Calculated properties

Crystal  Space group  Case  Method  Remark  Result
gas-phase reaction InMe2(nPr) → InHMe2 + propene  -  -  CCSD(T)//PBE0-D3(BJ)  not checked against measurements  activation enthalpy at 298 K (one step) 141.9 kJ/mol
NH3 adsorbed on Mo/N-terminated β-Mo2N(001)  -  -  detailed balance with unit sticking on RPBE//rev-vdW-DF2  the same calculation in rev-vdW-DF2 missed its lab check on binding energies; the program warned about an electronic state  log10 of the desorption rate constant in s⁻¹ (200 °C) 8.5; log10 of the desorption rate constant in s⁻¹ (300 °C) 9.7; log10 of the desorption rate constant in s⁻¹ (400 °C) 10.4
reaction Rh(MeCp)(chd)(g) + 24 HCOOH(g) → Rh(s) + 36 CO(g) + 39/2 H2(g) + 12 H2O(g)  -  chd: 1,3-cyclohexadiene  ωB97M-V with measured sublimation enthalpies  this method missed its lab check  reaction enthalpy at 298 K 22.24 eV
(La, Ga) co-substituted perovskite SrTiO3 (1 La on Sr sites and 1 Ga on Ti sites per 8 formula units)  -  one SQS supercell relaxed to zero stress, P1 symmetry, pseudocubic a ≤ b ≤ c  PBEsol  the same calculation in PBEsol on the r2SCAN+rVV10 structure missed its lab check  optical permittivity along a 5.96; optical permittivity along b 5.96; optical permittivity along c 6.00
the aqueous cleavage of the Si-N bond of Si(SiH3)(NH2)2-NHSiH3 (a cluster model of silicon-rich nitride) by HF  -  3 further explicit waters, etchant at 1 mol/L, associative path  LC-ωPBE-D3(BJ)/SMD//B3LYP-D4  this method missed its lab check  Gibbs energy of the reactant complex relative to the separated reactants (25 °C) 2.4 kJ/mol; Gibbs energy of the first intermediate relative to the separated reactants (adduct, 25 °C) -46.2 kJ/mol; Gibbs energy of the second intermediate relative to the separated reactants (adduct, 25 °C) -2.3 kJ/mol; Gibbs energy of the third transition state relative to the separated reactants (Si-O forms, 25 °C) 26.1 kJ/mol; Gibbs energy of the third intermediate relative to the separated reactants (adduct, 25 °C) -45.6 kJ/mol; Gibbs energy of the fourth intermediate relative to the separated reactants (adduct, 25 °C) -16.6 kJ/mol
gas-phase reaction IrCp(CO)(NCMe) → IrCp(CO) + MeCN  -  NCMe: acetonitrile  PBE0-D3(BJ)  not checked against measurements; a ground state's spin is unsure  bond dissociation enthalpy at 298 K 163.0 kJ/mol; reaction entropy at 298 K and 1 bar 154 J/(mol K)
monoclinic zirconium oxide  -  Ru(Zr) defect, total magnetic moment 1 μB for q = -1 and 0 μB for q = -2  HISS  the host also self-traps holes; such values missed their lab check  emission width at 0 K (hole capture at charge -2) 0.56 eV
Na2HgPb  Cmcm, orthorhombic  r²SCAN geometry, cell setting with c < b < a  r2SCAN + spin-orbit coupling + Boltzmann transport with a constant mean free path  the same calculation in r2SCAN missed its lab check; so anisotropic that a polycrystal's value can lie far from the mean  apparent carrier density from the size of the mean Hall coefficient at 295 K 0.0980 ×10²² cm⁻³; Hall mobility at 295 K per nm of mean free path 7.39 cm²/(V s)
decomposition of surface-bound SiH3OCH3 to surface-bound CH3O and SiH3 on silicon-terminated NbSi2(10-12)  -  -  r2SCAN+rVV10//rev-vdW-DF2  the same calculation in rev-vdW-DF2 missed its lab check; the barrier may be too low, as DFT didn't follow the whole path  activation barrier from the adsorbed reactant 0.27 eV; energy of the transition state relative to the gas-phase reactant -1.00 eV
reactant complex (RC) of the oxidative addition Ru(CO)3(g) + SiH2Cl2(g) → Ru(SiH2Cl)Cl(CO)3(g)  -  in the singlet electronic state  r2SCAN-D4//ωB97X-D3(BJ)  not checked against measurements  enthalpy at 298 K relative to the separated reactants -72.8 kJ/mol
decomposition of surface-bound Ir(CH3C(O)CC(CH3)O)(acac) to adsorbed iridium mono(acetylacetonate) and adsorbed CH3C(O)CC(CH3)O on the iridium (211) surface  -  acac: acetylacetonate  rev-vdW-DF2  -  Ir-O distance in the transition state (breaking bond) 2.63 Å; magnitude of the transition state's imaginary frequency (rigid slab) 163 cm-1; net Bader charge on the adsorbate in the transition state -0.65 e; zero-point correction to the forward barrier 0.01 eV
amorphous-phase Ta2O5  -  reaction Ta-O + NH3 → Ta-NH2 + H-O of one molecule with one Ta-O bond, in the pre-reactive complex for attack at Ta in 6-fold O coordination, at a typical 2.02 Å bond to a leaving O that links 2 Ta at an angle of 167°  r2SCAN+rVV10  a learned potential made the glass; other bonds change too  distance from the attacked Ta to the leaving O 2.01 Å; distance from the attacked Ta to the molecule's N 3.97 Å; distance from the molecule's N to the transferred H 1.02 Å; distance from the leaving O to the transferred H 4.06 Å
Ta at the (10-12)[1-210] symmetric tilt grain boundary in hcp Ru  -  substituting for Ru 1.9 Å from the boundary plane, one solute atom per 0.69 nm²  r2SCAN  this method missed its lab check  segregation energy from a substitutional site in bulk Ru (negative if bound) -0.07 eV
polar orthorhombic (Pca21) ZrO2 with Y on 12.5% of the cation sites, Ce on 6.25% of the cation sites and compensating vacancies on 3.12% of the O sites  -  stress-free, one quasi-random Zr26Y4Ce2O62 cell  r2SCAN+rVV10  the polar phase is strongly distorted  lattice constant a 5.263 Å; lattice constant b 5.147 Å; lattice constant c 5.143 Å
gaseous HfCl2(NEt2)  -  name: dichloro(diethylamido)hafnium  binary-encounter-Bethe (BEB) theory on Hartree-Fock orbitals with an ωB97M-V threshold  not checked against measurements; Hartree-Fock's electronic state may differ from DFT's  total electron-impact ionization cross section at 50 eV 21.4 Å²; total electron-impact ionization cross section at 70 eV 22.7 Å²; total electron-impact ionization cross section at 100 eV 22.0 Å²; total electron-impact ionization cross section at 200 eV 17.4 Å²; total electron-impact ionization cross section at 500 eV 10.1 Å²; total electron-impact ionization cross section at 1000 eV 6.12 Å²
hexagonal 2H-MoSe2 (P63/mmc) with Mo sites 3.12% occupied by Re (5.0×10²⁰ dopants/cm³)  -  layered bulk crystal, periodically repeated neutral dopants, lattice parameters fixed at the undoped r2SCAN+rVV10 values  r2SCAN on r2SCAN+rVV10 geometries  the same calculation in HSE06 missed its lab check  change from spin-orbit coupling in the optical effective mass (undoped host with as many electrons in rigid bands) -1 %
N_O in a-InGaZnO4  -  E_F at the CB minimum, chemical potentials set to half the N2 and O2 energies, oxygen site previously 1.84 Å from Ga, 1.96 Å from Zn and 2.19 Å from In  r2SCAN  a learned potential made the glass; not checked against measurements, and a related check on crystals missed; a single hole may be bound too weakly; one site in one model  formation energy (charge 0) 4.36 eV
W(110)/wz-Al0.67Sc0.33N(0001)/W(110) heterostructure under short-circuit conditions  -  8 cation planes thick, ordered alloy with zigzag chains of the rarer cation, bcc W strained to fit the film, abrupt single-domain model, planes counted from the interface that the polarization points away from  r2SCAN+rVV10  not checked against measurements  out-of-plane polar cation-anion offset in cation plane 1 0.55 Å; out-of-plane polar cation-anion offset in cation plane 2 0.52 Å; out-of-plane polar cation-anion offset in cation plane 3 0.52 Å; out-of-plane polar cation-anion offset in cation plane 4 0.52 Å; out-of-plane polar cation-anion offset in cation plane 5 0.52 Å; out-of-plane polar cation-anion offset in cation plane 6 0.52 Å
interstitial hydrogen in amorphous Ga2O3  -  180-atom model no. 4, E_F = E_CBM, chemical potential from ½H2  r2SCAN  a learned potential made the glass; not checked against measurements; includes a lasting rearrangement of the glass  formation energy at the most stable site (charge -1, as a hydroxyl beside two trapped electrons) 0.02 eV
amorphous mixed oxide of indium, gallium and zinc in the atomic proportions 1:3:6  -  In atom (bonded to 5 O; to 6 O without the defect; 2.02 Å from the defect) at an O vacancy (charge +2; the missing O was bonded to 2 In, 1 Ga and 1 Zn; nearest metals In at 2.0 Å, Zn at 2.2 Å, Ga at 2.3 Å, In at 2.7 Å and Zn at 3.3 Å)  r2SCAN  not checked against measurements; a learned potential made the glass; includes a lasting rearrangement of the glass; without the cell's charged background, about 0.2 eV higher per unit of positive charge; with the core hole its sign may differ  initial-state In 1s binding-energy shift (relative to its element's mean in the defect-free film) 0.44 eV; initial-state In 1s binding-energy shift (relative to the same atom without the defect) 0.00 eV
the reaction SiHF2* → SiF2* + H* on Si-terminated Mo3Si(110)  -  -  rev-vdW-DF2  this method missed its lab check  activation barrier from the adsorbed reactant 0.40 eV
YF3(010) surface  -  ligand transfer F* + SiCl2(CH3)2 → Cl* + SiFCl(CH3)2, which hands Cl to a top Y atom (originally bonded to 8 F), in-plane supercell area: 1.66 nm2  r2SCAN+rVV10  not checked against measurements  adsorption energy before reaction (negative if bound) -0.61 eV; reaction energy (from the separated reactants to the separated products) -0.35 eV; reaction energy (from the separated reactants to the adsorbed products, before desorption) -1.11 eV; desorption energy of the gaseous product 0.76 eV
reaction Al(acac)(CH3)* → Al(acac)* + CH3* on Co(0001)  -  acac: acetylacetonate  r2SCAN+rVV10//rev-vdW-DF2  the same calculation in rev-vdW-DF2 missed its lab check  activation barrier from the adsorbed reactant 1.02 eV
K4Au7Ge2  R-3m, rhombohedral  geometry optimized at the r²SCAN level  r2SCAN  -  ballistic conductance per area (across the (0001) plane) 0.228 ×10¹⁵ S/m²; ballistic conductance per area (across the (10-10) plane) 0.154 ×10¹⁵ S/m²; ballistic conductance per area (across the (11-20) plane) 0.151 ×10¹⁵ S/m²; ballistic conductance per area (across the (10-11) plane) 0.158 ×10¹⁵ S/m²